Calculated properties

r2SCAN on HSE06 geometries run on monoclinic HfO2 [P21/c], Si on Hf's site next to Zr on Hf's site, charge -1, spin 1/2, about C1 symmetry, nucleus: O with 3 Hf at 2.05 to 2.15 Å, 2.75 Å from the atom with the most spin finished: quadrupole coupling eQVzz/h of ¹⁷O = -0.95 MHz, net spin on the atom (in its Voronoi cell) = 0.035 electrons
r2SCAN on HSE06 geometries run on alpha-Al2O3 [R-3c], Ga on Al's site next to Ge on Al's site, charge 0, spin 1/2, about C3 symmetry, nucleus: O with 2 Al at 1.84 to 1.85 Å, 1 Ga at 2.05 Å and 1 Ge at 2.12 Å, 2.12 Å from the atom with the most spin, mean of 3 alike (remark: this charge is never the stable one) finished: quadrupole coupling eQVzz/h of ¹⁷O = 2.25 MHz, net spin on the atom (in its Voronoi cell) = 0.063 electrons